[PBEsol+DMFT] BaCrPO₆ (space group P312), at the lattice parameters of BaMoPO₆: highest long-lived on-site d-electron moment in the paramagnetic (PM) phase = 1.143 μB, instantaneous d-shell moment (maximum over sites) = 1.888 μB, ratio of the quasiparticle effective mass to the band mass = 3.205
[PBEsol+DMFT] RhSbTe (space group Pmn21): highest long-lived on-site d-electron moment in the paramagnetic (PM) phase = 0.000 μB, instantaneous d-shell moment (maximum over sites) = 1.137 μB, ratio of the quasiparticle effective mass to the band mass = 1.040
[PBEsol+DMFT] MnRu₂Li (space group R3̄m), P = 12 GPa: highest long-lived on-site d-electron moment in the paramagnetic (PM) phase = 1.088 μB, instantaneous d-shell moment (maximum over sites) = 2.265 μB, ratio of the quasiparticle effective mass to the band mass = 1.844
[PBEsol+DMFT] BaCo₃Ni₂ (space group P6/mmm): highest long-lived on-site d-electron moment in the paramagnetic (PM) phase = 1.155 μB, instantaneous d-shell moment (maximum over sites) = 1.668 μB, ratio of the quasiparticle effective mass to the band mass = 3.310
[PBEsol+DMFT] Ti3TaTl2C2 (space group P3m1): highest long-lived on-site d-electron moment in the paramagnetic (PM) phase = 0.109 μB, instantaneous d-shell moment (maximum over sites) = 1.566 μB, ratio of the quasiparticle effective mass to the band mass = 1.085
[PBEsol+DMFT] La₂CuO₄ (space group Cmce), +3% uniaxial deformation along [010]: highest long-lived on-site d-electron moment in the paramagnetic (PM) phase = 0.770 μB, instantaneous d-shell moment (maximum over sites) = 0.912 μB
[PBEsol+DMFT] HfZr₃Mo₂Si₄ (space group Amm2): highest long-lived on-site d-electron moment in the paramagnetic (PM) phase = 0.087 μB, instantaneous d-shell moment (maximum over sites) = 1.740 μB, ratio of the quasiparticle effective mass to the band mass = 1.060
[PBEsol+DMFT] RbCrVCl₆ (space group P3̄1c), ε_biax = +0.5% in the (0001) plane: highest long-lived on-site d-electron moment in the paramagnetic (PM) phase = 3.003 μB, instantaneous d-shell moment (maximum over sites) = 3.126 μB
[PBEsol+DMFT] CuAl₂O₄ spinel, -1% uniaxial deformation along [001]: highest long-lived on-site d-electron moment in the paramagnetic (PM) phase = 0.947 μB, instantaneous d-shell moment (maximum over sites) = 0.976 μB
[PBEsol+DMFT] Sc3VRu4 (space group R-3m): highest long-lived on-site d-electron moment in the paramagnetic (PM) phase = 0.116 μB, instantaneous d-shell moment (maximum over sites) = 1.824 μB, ratio of the quasiparticle effective mass to the band mass = 1.119
[PBEsol+DMFT] Ru₂Ni (space group C2/m): highest long-lived on-site d-electron moment in the paramagnetic (PM) phase = 0.226 μB, instantaneous d-shell moment (maximum over sites) = 1.593 μB, ratio of the quasiparticle effective mass to the band mass = 1.360
[PBEsol+DMFT] Nb₈Re (space group I4/mmm): highest long-lived on-site d-electron moment in the paramagnetic (PM) phase = 0.136 μB, instantaneous d-shell moment (maximum over sites) = 1.735 μB, ratio of the quasiparticle effective mass to the band mass = 1.108